Q: What does r2SCAN+rVV10 give for the 119Sn Mössbauer spectrum of Ag2SSe3SnSr (#1)?
A: The Sn isomer shift relative to CaSnO3 or SnO2 is 1.55 mm/s, the quadrupole splitting (QS) at the Sn site is 0.13 mm/s, the electric field gradient Vzz at Sn is -1.45 ×10²¹ V/m² and the asymmetry parameter of the electric field gradient at Sn is 0.85.

Task: estimate the DFT (r2SCAN) result for B2Nb2V (#127).
Answer: ⟨V_Bader⟩(Nb) 13.1 Å³, ⟨V_Bader⟩(V) 10.8 Å³ and ⟨V_Bader⟩(B) 10.8 Å³

Task: estimate the r2SCAN+rVV10 shifted to the HSE06 gap result for C7H16B9N (#9).
Answer: photon energy at which the direct absorption coefficient reaches 1 μm⁻¹ 3.47 eV, computed energy difference ΔE (absorption onset minus band gap) 0.01 eV, photon energy at which the direct absorption coefficient reaches 10 μm⁻¹ 3.51 eV, 589 nm absorption coefficient due to k-conserving transitions 0.00 per μm and limiting efficiency of a 0.5-micrometre-thick solar cell based on the direct absorption spectrum 1.0 %

Q: What does DFT (r2SCAN) give for Ti3Zn7 (C2/m)?
A: The ΔEf is -0.2 eV/atom.